Calculated properties

Task: estimate the r2SCAN+D3(BJ)-ATM result for tetragonal TiGeO4 (I-4m2).
Answer: static dielectric constant 16

Q: What does GGA-PBEsol give for SiO2 (Ibam) (-3.6% biaxial strain in the (010) plane)?
A: The energy relative to the unstrained cell is 8.961 meV/atom and the mean in-plane stress, positive in tension is -3.146 GPa.

Q: What does GGA-PBEsol give for monoclinic Na2LaScSeS3 (Pm) ((010) biaxial strain, ε = +1%)?
A: The volume is 23 Å³/atom.

Q: What does HSE06 hybrid DFT give for tetragonal BeCu2SiS4 (I-42m) (remark: doubtful: it includes the strain energy of another functional's geometry)?
A: The formation energy is -0.7 eV/atom.